- VTc6Ge in P-6m2, (11-20) surface: r2SCAN meta-GGA surface energy per unit area 2.3 J/m²
- monoclinic N6 Ti5 Zr1 in No. 12, (10-1) face: r2SCAN meta-GGA surface energy per unit area 1.5 J/m²